Compound; System; Functional; Remark; Result
the reaction RuCl3* → RuCl2* + Cl* on Ru(0001); -; rev-vdW-DF2; this method puts whole depositions too far uphill; reaction energy with each species adsorbed separately -0.90 eV
bilayer-stepped 4H-SiC(0001), otherwise H-saturated; "reaction SiH2Cl* + H* → SiH2* + HCl(g) (elimination from an adsorbed fragment; the group's Cl leaves with the other site's H, and its Si atom bonds to that site) at an atom of a step's edge and a top atom bonded to it (C-SiH2Cl and Si-H), 2.62 nm² simulation cell"; r2SCAN+rVV10; "not checked against measurements; the initial surface has a lower form"; "ΔE_rxn (separated products) 2.61 eV; reaction energy to the adsorbed products, before desorption 2.39 eV"